According to PET-OMAD-S (machine-learned potential), tetragonal Pt5Rh3 (space group I4/mmm, #139) has an arithmetic mean of the Voigt and Reuss shear moduli of 105.8 GPa, a VRH-averaged elastic modulus E of 280.4 GPa, a highest Γ-point phonon frequency of the simulation cell of 220.3 cm^-1, a ΔE_mix vs. Fm-3m Rh and Fm-3m Pt of -21.60 meV per atom, a νH of 0.325 and a longitudinal wave speed cL in a polycrystal of 4.698 km/s.
According to MACE-MPA-0 (machine-learned potential), the (100) surface of FeB-type HfSi (space group Pnma) (17.2 Å film) has a specific surface energy of 2.3 J/m2.
At the GGA-PBEsol level, antimony on the manganese site (site 2 of 2) in monoclinic Ca2Mn3O8 (space group C2/m, #12) (substituted fraction x = 1/6) shows an a-axis lattice constant of 10.99 Å, a lattice constant b of 5.948 Å, a length of lattice vector c of 4.948 Å, an average bond length at the dopant site (6 nearest neighbors) of 2.030 Å and a volume change per atom of 3.235 %.
At the HSE06@PBE level, beta-Ga2O3 (space group C2/m) shows a calculated largest eigenvalue gap in the neighborhood of the Fermi level of 4.009 eV and a calculated gap between the highest occupied and lowest unoccupied levels of 4.009 eV. Experimentally, it has a band gap of 4.8 eV (approximate).
At the HSE06@PBE level, orthorhombic ordered ZnS0.5Se0.5(010) surface (space group Pmc2_1, #26) (13.7 Å thick) shows a calculated band gap of 2.6 eV.
According to GGA-PBEsol, orthorhombic WMoGeSi3(010) surface (space group Amm2, #38) (4.6 Å thick) has an electronic DOS in a window of about ±0.2 eV centered on the Fermi energy of 0.704 states/eV per atom.
According to GGA-PBEsol, triclinic Li4SeSO8 (space group P-1, #2) has an enthalpy of formation of -1.7 eV/atom.
At the GGA-PBEsol level, the (001) facet of clinocervantite (antimony tetroxide) (9.1 Å thick) shows a height difference between the highest and lowest nuclei in the film of 8.217 Å.
According to r²SCAN, the (11-20) surface of In2PSb (space group R3m) (6.6 Å film) has an EA of 4.5 eV.
According to GGA-PBEsol, monoclinic CsInSe3 (space group P2_1/c, #14) has a shortest nearest-neighbor distance of 2.413 Å.
At the GGA-PBE level, fluorite-type barium chloride shows an enthalpy of formation of -2.6 eV/atom. When BaCl2 (Pnma) is measured, the formation enthalpy is -205.6 kcal/mol, or -2.972 eV/atom (298 K).
At the MS2 level, a 2D sheet of ordered GeS0.25Se0.75 shows an EA of 3.3 eV.
According to rigid-ion Morse (force field), monoclinic Al4GeO8 (space group C2/m, #12) has a V/N of 10 Å³/atom.
According to GGA-PBE, the (0001) surface of D019 Fe3Ge (space group P63/mmc) (8.3 Å film) has a WF of 4.4 eV.
At the B3LYP level, wurtzite aluminum arsenide (space group P6_3mc, #186) shows a calculated largest eigenvalue gap in the neighborhood of the Fermi level of 3.054 eV and a calculated gap between the highest occupied and lowest unoccupied levels of 3.054 eV. In experiments on AlAs (cubic, F-43m), the band gap is 2.16 eV (indirect).
At the GGA-PBEsol level, S substituting for Se in PdSbSe (space group P213) (1 in 8) shows an energy of substitution of 0.0 eV.